Al2Se3 (aluminium selenide), (110)-oriented film, thickness: approx. 7 Å | mBEEF | E_vac − E_CBM: 3.56 eV
Nb5Te4 (I4/m), I_Te, site fraction 1/12 | optB86b-vdW (remark: doubtful: the average over energy may be far from the value at the Fermi level itself, and can even change the other way) | mean density of states in a window of roughly ±0.4 eV centred on E_F: 0.500 states/eV per atom
AgAlSe2 (silver aluminum diselenide) (R-3m), (10-10) slab, 4.3 Å slab | DFT (LDA) (remark: doubtful) | work function Φ: 5.35 eV
BaMg2P2O8 (R-3) | DFT (PBEsol) | static relative permittivity: 9.9
Fe13Ga3 (Amm2) | SOGGA | mean density of states in a window of roughly ±0.4 eV centred on E_F: 0.823 states/eV per atom | near-E_F spin polarization: -27.79 % | largest local spin magnetic moment μ_spin: 2.496 Bohr magnetons
ordered Rb2.5K1.5ThSe4 (P1) | DFT (r2SCAN) | formation enthalpy: -1.60 eV per atom
UCuC2 (P4/nmm) | DFT (PBEsol) | net magnetic moment μ: 0.18 μ_B/atom
Ru3Ni(11-20) surface (P-6m2), 8.0 Å slab | HISS | computed electronic band gap: 0.00 eV
YbPdZn, (001) film, about 8 Å thick | hybrid DFT (HSE06) | mean density of states in a window of roughly ±0.2 eV centred on E_F: 0.389 states/eV per atom
MgZrAu6 (C2/m), Au_Zr×, 32-atom simulation cell | r2SCAN+SOC | mean density of states in a window of roughly ±0.4 eV centred on E_F: 0.357 states/eV per atom
RbNiInCl6 (P312), (11-20) surface, 6.3 Å film | hybrid DFT (HSE06) | surface energy γ: 0.14 J/m^2
ordered Zr0.25Ti0.75PtPd2 (I4/mmm) | MS-B86bl (remark: doubtful: it includes the strain energy of another functional's geometry) | formation enthalpy: -0.84 eV per atom
InGaTe3 (C2), (100) surface, 6.4 Å film | WC | ionization energy: 5.21 eV
VCoNi2Si5(010) surface (Imm2), 5.7 Å slab | DFT (LDA) | mean density of states in a window of roughly ±0.2 eV centred on E_F: 0.610 states/eV per atom
ordered Ga0.625Al0.375Se0.625S0.375 (P3m1) | HSE06+D3(BJ) | computed widest band gap in the vicinity of the Fermi level: 1.739 eV | computed HOMO-LUMO gap: 1.739 eV
CoGa2S4 (I-4), In substituting for Co, 12.5% In | DFT (PBEsol) | net magnetic moment of the simulation cell (spin only): 20 Bohr magnetons | largest local spin magnetic moment μ_spin: 2.061 Bohr magnetons
Mg2LaAs2(10-11) surface (P-3m1), 10.0 Å slab | r2SCAN+SOC | mean density of states in a window of roughly ±0.2 eV centred on E_F: 0.438 states/eV per atom
ordered Al0.75In0.25Br3 (C2) | r2SCAN+D3(BJ) | orientationally averaged effective hole mass (harmonic average): 1.390 mₑ | excess enthalpy over a mechanical mixture of C2/m InBr3 and C2/m AlBr3: 5.830 meV/atom
CsK2Cl3(010) surface (Immm), 6.6 Å slab | optPBE-vdW | E_vac − E_CBM: 1.74 eV
SrCa2Au3(101) surface (P4/mmm), 3.4 Å slab | DFT (r2SCAN) | mean density of states in a window of roughly ±0.2 eV centred on E_F: 0.657 states/eV per atom
Hf2ZrV2Se10 (C2/m), P_Se (next to 2 Hf and 1 V), 5% P doping | vdW-DF2 (remark: doubtful: the cells may differ in a second way, such as a distortion that only some of them made, so their differences needn't come from the stated change) | mean density of states in a window of roughly ±0.4 eV centred on E_F: 0.410 states/eV per atom | near-E_F spin polarization: 58.66 % | net magnetic moment of the simulation cell (spin only): 3.656 Bohr magnetons
Hf8Al (I4/mmm) | DFT (PBEsol) | cell volume per atom: 20.8 Å3/atom
Zr4FeGa(110) surface (P4/mcc), 9.1 Å slab | DFT (PBEsol) | work function Φ: 3.23 eV
Ta2Nb5Rh (I4/mmm), V_Ta×, 32-atom simulation cell | DFT (LDA) | mean density of states in a window of roughly ±0.4 eV centred on E_F: 0.943 states/eV per atom